At the SevenNet-l3i5 (machine-learned potential) level, SnGeSi2O8 (P2/m) (+0.75% biaxial strain in the (001) plane) shows an average volume per atom of 9.5 A^3/atom.
At the EAM (force field) level, NiAgCu2 (P2_1/m) (-1% isotropic strain within the (010) plane) shows an average volume per atom of 13.3 A^3/atom.
At the rev-vdW-DF2 level, B2NP (P-6m2) shows an average volume per atom of 12.3 A^3/atom.
At the PBE level, ordered W0.5Mo0.5GeSi (Amm2) (+3% isotropic strain within the (001) plane) shows an average volume per atom of 15.2 A^3/atom.
According to MACE-MPA-0 (machine-learned potential), KBiTi2O6 (Pmm2) has an average volume per atom of 14.1 A^3/atom.
According to PET-OMAD-S (machine-learned potential), K2W3O9 (P-3m1) has an average volume per atom of 12.5 A^3/atom.
According to PET-OMAD-S (machine-learned potential), InGaPAs (P3m1) (+2.25% uniaxial strain along [0001]) has an average volume per atom of 24.4 A^3/atom.
At the PET-MAD-S 1.6 (machine-learned potential) level, ordered Mg0.2Zn0.8Se0.4Te0.6 (I-4m2) shows an average volume per atom of 26.9 A^3/atom.